Simulation summary

formula, space group, system, method, remark, result
beta-trisilicon tetranitride, P6_3/m, "substitutional rhenium impurity at the silicon site (Re_Si), spin state with total moment 1 μB for defect charge 0 and 0 μB for defect charge -1", r2SCAN, -, mass-weighted lattice relaxation ΔQ between the 0 and -1 charge states 1.68 amu^½ Å; maximum displacement of any atom between the q = 0 and q = -1 geometries 0.10 angstrom
GaN (gallium mononitride), -, "hydrogen in an interstitial position (H_i), spin state with total moment 1 μB for defect charge 0 and 0 μB for defect charge -1", HISS, one charge is never the lowest (negative U), mass-weighted lattice relaxation ΔQ between the 0 and -1 charge states 2.21 amu^½ Å; maximum displacement of any atom between the q = 0 and q = -1 geometries 0.25 angstrom
m-zirconium(IV) oxide, -, "substitutional molybdenum impurity at the zirconium site (Mo_Zr), spin state with total moment 1 μB for defect charge +1 and 2 μB for defect charge 0", DD-r2SCAN, -, mass-weighted lattice relaxation ΔQ between the +1 and 0 charge states 1.73 amu^½ Å; maximum displacement of any atom between the q = +1 and q = 0 geometries 0.12 angstrom
hydrogen interstitial close to the amorphous Al2O3/amorphous InGa3Zn2O8 interface, -, "within amorphous InGa3Zn2O8, 3.0 Å off interface 2, attached to 1 O in charge state q = +1, to 1 Ga and 1 In in charge state q = -1", HSE06, one site in one model; one charge is only metastable; its depth differs with its charge; this method missed its lab check; includes rebonding, "1D configuration coordinate offset ΔQ, charge states +1/0 16.6 amu^½ Å"
zinc-blende Si0.5Ge0.5, F-43m, "substitutional tantalum impurity at the silicon site (Ta_Si), ordered alloy, total magnetic moment 1 μB for q = 0 and 2 μB for q = -1", DD-r2SCAN, -, mass-weighted lattice relaxation ΔQ between the 0 and -1 charge states 0.81 amu^½ Å; maximum displacement of any atom between the q = 0 and q = -1 geometries 0.02 angstrom
GaAs (gallium monoarsenide), -, "substitutional platinum impurity at the gallium site (Pt_Ga), spin state with total moment 2 μB for defect charge +1 and 3 μB for defect charge 0", r2SCAN, the spin is unsure, mass-weighted lattice relaxation ΔQ between the +1 and 0 charge states 1.66 amu^½ Å; maximum displacement of any atom between the q = +1 and q = 0 geometries 0.06 angstrom
alpha-quartz SiO2, P3221, "interstitial Ag, net spin 1 μB at charge 0 and 0 μB at charge -1, in a metastable form at charge 0", HISS, one charge is never the lowest (negative U), mass-weighted lattice relaxation ΔQ between the 0 and -1 charge states 2.56 amu^½ Å; maximum displacement of any atom between the q = 0 and q = -1 geometries 0.17 angstrom
Ge (germanium), -, "carbon–hydrogen defect pair (C_Ge–H_i), net spin moment: 1 μB for charge 0, 0 μB for charge -1, metastable defect configuration for charge -1", DD-r2SCAN, -, mass-weighted lattice relaxation ΔQ between the 0 and -1 charge states 3.39 amu^½ Å; maximum displacement of any atom between the q = 0 and q = -1 geometries 0.28 angstrom
α-aluminum(III) oxide, -, "substitutional chromium impurity at the aluminum site (Cr_Al), spin state with total moment 3 μB for defect charge 0 and 4 μB for defect charge -1", HISS, -, mass-weighted lattice relaxation ΔQ between the 0 and -1 charge states 1.70 amu^½ Å; maximum displacement of any atom between the q = 0 and q = -1 geometries 0.19 angstrom
4H-carborundum, -, "iron in an interstitial position (Fe_i), net spin moment: 3 μB for charge +1, 2 μB for charge 0, metastable defect configuration for charge 0", HISS, -, mass-weighted lattice relaxation ΔQ between the +1 and 0 charge states 0.95 amu^½ Å; maximum displacement of any atom between the q = +1 and q = 0 geometries 0.08 angstrom
InGaZnO4 (indium gallium zinc oxide), P2/m, "vacancy–hydrogen defect pair (V_O–H_i), ordered cation arrangement, at the O site with 1 Ga and 3 In nearest neighbours, mean distance 2.15 Å, net magnetization 0 μB in charge state +3 and 1 μB in charge state +2, metastable structure in charge state +2", r2SCAN, one charge is never the lowest (negative U); the pair isn't bound at some charges, mass-weighted lattice relaxation ΔQ between the +3 and +2 charge states 3.34 amu^½ Å; maximum displacement of any atom between the q = +3 and q = +2 geometries 0.18 angstrom
Si (elemental silicon), -, "selenium-vacancy complex (Se_Si–V_Si), spin state with total moment 2 μB for defect charge 0 and 1 μB for defect charge -1", HSE06, the spin is unsure, mass-weighted lattice relaxation ΔQ between the 0 and -1 charge states 2.30 amu^½ Å; maximum displacement of any atom between the q = 0 and q = -1 geometries 0.20 angstrom
monoclinic hafnium(IV) oxide, -, "nitrogen in an interstitial position (N_i), spin state with total moment 0 μB for defect charge -1 and 1 μB for defect charge -2", r2SCAN, one charge is never the lowest (negative U), mass-weighted lattice relaxation ΔQ between the -1 and -2 charge states 6.10 amu^½ Å; maximum displacement of any atom between the q = -1 and q = -2 geometries 0.72 angstrom
O vacancy near the interface in HfO2/SiO2/Si(110), -, "0.9 Å deep in amorphous HfO2 from its first interface with SiO2, interface 2, site bonded to 3 Hf", HSE06, one site in one model; a lower structure may be missing; this method missed its lab check; includes rebonding, "1D configuration coordinate offset ΔQ, charge states +2/0 26.6 amu^½ Å"
diamond (carbon), -, "beryllium substitutional (Be_C), spin state with total moment 3 μB for defect charge +1 and 2 μB for defect charge 0", r2SCAN, the spin is unsure; one charge would lose its carrier to a band, mass-weighted lattice relaxation ΔQ between the +1 and 0 charge states 0.38 amu^½ Å; maximum displacement of any atom between the q = +1 and q = 0 geometries 0.08 angstrom
monoclinic gallium sesquioxide, -, "substitutional nitrogen impurity at the oxygen site (N_O), O site in a shell of 3 Ga, mean radius 1.87 Å, charge states 0 and -1 with net moments of 1 μB and 0 μB respectively, the -1 state being metastable", HSE06, -, mass-weighted lattice relaxation ΔQ between the 0 and -1 charge states 1.97 amu^½ Å; maximum displacement of any atom between the q = 0 and q = -1 geometries 0.19 angstrom
hydrogen interstitial close to the amorphous HfO2/amorphous SiO2 interface, -, "on the a-HfO2 side, 5.5 Å from interface 2, bonds: 1 O at charge +2, 3 Hf at charge -1", HSE06, one site in one model; this method missed its lab check; includes rebonding, "1D configuration coordinate offset ΔQ, charge states +1/-1 15.1 amu^½ Å"
Si2N2O, Cmc21, "vacancy of Si, net spin 0 μB at charge -2 and 1 μB at charge -3, in a metastable form at charge -2", DD-r2SCAN, -, mass-weighted lattice relaxation ΔQ between the -2 and -3 charge states 6.92 amu^½ Å; maximum displacement of any atom between the q = -2 and q = -3 geometries 0.86 angstrom
H interstitial near the GeO2–Ge(001) interface, -, "bonded to 2 Ge (charge +1) or 1 Ge (charge -1), 6.3 Å into Ge from interface 1", HSE06, one site in one model; its depth differs with its charge; this method missed its lab check; includes rebonding, "1D configuration coordinate offset ΔQ, charge states +1/-1 9.2 amu^½ Å"
O vacancy near the amorphous HfO2/amorphous InGa3Zn2O8 interface, -, "d = 6.3 Å from interface 2 into a-InGa3Zn2O8, first shell 3 Ga / 1 Zn", HSE06, one site in one model; the glass itself may hold the carrier; a nearby site is lower; a lower state of another sort isn't counted; a lower structure may be missing; this method missed its lab check; includes rebonding, "1D configuration coordinate offset ΔQ, charge states +2/0 22.5 amu^½ Å"
cubic boron monoarsenide, -, "substitutional cobalt impurity at the boron site (Co_B), spin state with total moment 2 μB for defect charge 0 and 3 μB for defect charge -1", r2SCAN, -, mass-weighted lattice relaxation ΔQ between the 0 and -1 charge states 1.09 amu^½ Å; maximum displacement of any atom between the q = 0 and q = -1 geometries 0.05 angstrom
interstitial H near the interface of SiO2 on Si(001) under 1.5% biaxial tension, -, "bonded to 2 Si (charge +1) or 1 Si (charge -1), 8.2 Å into Si from interface 1", HSE06, one site in one model; this method missed its lab check; includes rebonding, "1D configuration coordinate offset ΔQ, charge states +1/-1 4.9 amu^½ Å"
O vacancy near the amorphous Al2O3/amorphous In3GaZn2O8 interface, -, "layer: amorphous Al2O3, distance from interface 1: 3.3 Å, bonded atoms: 4 Al", HSE06, one site in one model; one charge is only metastable; not converged with the cell's size; a lower structure may be missing; this method missed its lab check; includes rebonding, "1D configuration coordinate offset ΔQ, charge states +2/0 13.9 amu^½ Å"
O vacancy near the amorphous HfO2/amorphous In3GaZn2O8 interface, -, "d = 2.8 Å from interface 2 into a-In3GaZn2O8, first shell 3 In / 1 Zn", HSE06, one site in one model; the glass itself may hold the carrier; a lower structure may be missing; this method missed its lab check; includes rebonding, "1D configuration coordinate offset ΔQ, charge states +2/0 13.7 amu^½ Å"